Sb2STe2, neutral Va_S center (3-fold site) in a sheet, 40-atom cell | TASK (remark: doubtful: the cells may differ in a second way, such as a distortion that only some of them made, so their differences needn't come from the stated change) | ionization energy 5.36 eV
WRh6Sn (#123), neutral Va_Rh center (next to 8 Rh and 4 Sn), 32-atom cell, from the pure elements | r2SCAN+SOC | defect formation energy 1.26 eV
Pd8Sn3 (#12) | DFT (LDA) (remark: doubtful: it includes the strain energy of another functional's geometry) | E_form -0.47 eV per atom
Ta2Co (I4/mcm), Sb substituting for Ta, 1 in 16 | DFT-HSE06 | ΔE_sub 0.33 eV
Y2PdGa7 (#115), neutral Ga_Y center, 30-atom cell | DFT-r2SCAN (remark: doubtful: the cell's symmetry or starting geometry may have kept it from a lower structure) | maximum atomic displacement in the host lattice 0.125 angstrom
Mg2Y6C (#12), (001) surface, 5.7 Å film | DFT-PBEsol | work function 3.57 eV
B2 CoFe (#221), Ti_Co center, 1 in 16 | DFT-PBEsol (remark: doubtful) | density of electronic states g(E) within roughly 0.4 eV on either side of the Fermi level 0.902 states/eV per atom | spin polarization near the Fermi level -60.15 % | cell spin magnetic moment 66.93 μB | largest on-site spin moment 2.689 μB
lithium hexafluorostannate (#136), (001) surface, 9.2 Å film | DFT-r2SCAN | conduction band minimum below the vacuum level 2.85 eV
MgGaAlO4 (#12), Sn_Ga center, 1 in 6 | DFT-r2SCAN | a 9.424 angstrom | unit cell dimension b 2.855 angstrom | length of lattice vector c 9.626 angstrom | ⟨d⟩ from the doped site to its 6 NNs 2.155 angstrom | volume change per atom 3.340 %
Y4IrAg3 (#123), (110) surface, 12.4 Å film | vdW-DF-C09 | work function 2.85 eV
Ba3NbFe2O9 (#164), neutral Va_Fe center, 30-atom cell | DFT-PBEsol | cell spin magnetic moment 9.803 μB | largest on-site spin moment 2.591 μB
aluminum orthoniobate (#13), Sn_Al center, 1 in 8 | DFT-HSE06 | calculated maximum bandgap in the neighbourhood of the Fermi energy 4.409 eV | calculated HOMO-LUMO gap 0.000 eV
TiSiO4 (P-421m), (001) surface, 11.4 Å film | DFT-PBEsol | calculated direct gap E_g,dir 1.600 eV
Ta4Nb5 (#164), (10-10) surface, 4.0 Å film | HISS | work function 3.90 eV
ordered CuBS0.5Se1.5 (#5), Ag_Cu center, 1 in 8 | PBEsol+D3 (remark: doubtful: it includes the strain energy of another functional's geometry) | ΔE_sub 0.52 eV
Fe6BGe2 (#189), Pb_Ge center, 1 in 6 | DFT-r2SCAN | density of electronic states g(E) within roughly 0.4 eV on either side of the Fermi level 0.471 states/eV per atom | spin polarization near the Fermi level -60.07 % | cell spin magnetic moment 41.73 μB | largest on-site spin moment 2.597 μB
CoNiCu6 (#156), (11-20) surface, 6.2 Å film | DFT-PBEsol | work function 4.57 eV
8H-zinc monosulfide (#186) | DFT-r2SCAN | calculated maximum bandgap in the neighbourhood of the Fermi energy 2.729 eV | calculated HOMO-LUMO gap 2.729 eV [lab value: band gap 3.83 eV (8H)]
Sc4FeCo3 (#139) | PET-OMat-S (machine-learned potential) | lowest zone-center optical phonon frequency (negative if imaginary) 135.2 cm⁻¹
Y2C3N6 (C2/m) | DFT-r2SCAN | calculated maximum bandgap in the neighbourhood of the Fermi energy 2.791 eV | calculated HOMO-LUMO gap 2.791 eV
HgZn2Se2Te (#156), (11-20) surface, 8.4 Å film | DFT-PBEsol | ionization energy 5.42 eV
Sc4VRu5 (#123), neutral Ru_V center, 40-atom cell | DFT-r2SCAN | average outward breathing displacement of the defect's nearest neighbours 0.049 angstrom | maximum atomic displacement in the host lattice 0.055 angstrom
Mg5Cu (#189) | DFT-PBEsol | density of electronic states g(E) within roughly 0.2 eV on either side of the Fermi level 0.283 states/eV per atom
PuBr3-type neodymium tribromide, sheet, 1 layer | mTASK | ionization energy 7.30 eV